DFT results

| compound | case | theory | remark | result |
|---|---|---|---|---|
| slab model of the tetragonal ZrO₂ (101) surface (P42/nmc, free-standing, 5 cation layers) | planes indexed using lattice constants 3.6, 3.6, 5.2 Å, after adsorption of 5 H₂O on each face of the 45 Å² cell | LDA on r²SCAN+rVV10 geometries | not checked against measurements | energy relative to the bulk monoclinic (P21/c) phase and free H2O at 0 K -236.6 meV per cation; energy of the crystal that it was cut from relative to the bulk monoclinic (P21/c) phase 54.7 meV per cation |
| slab model of the tetragonal Hf₀.₅Zr₀.₅O₂ (101) surface (P42/nmc, free-standing, 5 cation layers) | cations ordered in alternating Hf and Zr planes, 3 H₂O added to each face of the 45 Å² surface cell, Miller indices for a 3.6 × 3.6 × 5.2 Å cell | PBEsol on r²SCAN+rVV10 geometries | not checked against measurements; it may have no barrier to the lower form; only metastable | energy relative to the bulk monoclinic (P21/c) phase and free H2O at 0 K 89.2 meV per cation |
| unsupported 5-cation-layer HfO₂ (1̄11) slab cleaved from the monoclinic P21/c phase | 6 H₂O(ads) per side per cell, cell area 44 Å² | one-shot HSE06 on r²SCAN+rVV10 orbitals and geometries | not checked against measurements | energy relative to the bulk monoclinic (P21/c) phase and free H2O at 0 K -187.0 meV per cation |